compound	system	functional	average DOS within approximately ±0.2 eV of the Fermi level [states/eV per atom]
face-centered cubic Pd (001)	d_slab = 7.8 Å	DFT (PBE)	2.170